Simulation summary

## copper (111) (clean starting surface, added iodine coverage 1.5 nm⁻²), recoil ejection of I from the surface, 3.231 eV I recoil perpendicular to and away from the surface, outermost site, 3 I–Cu surface bonds, cell area 0.66 nm², 0 K, one run
r²SCAN molecular dynamics results
kinetic energy of the I along the normal (at 24.49 fs): 2.71 eV
kinetic energy of the I along the normal (at 53.04 fs): 1.89 eV
kinetic energy of the I along the normal (at 87.46 fs): 1.18 eV
kinetic energy of the I along the normal (at 123.33 fs): 0.76 eV
kinetic energy of the I along the normal (at 177.14 fs): 0.49 eV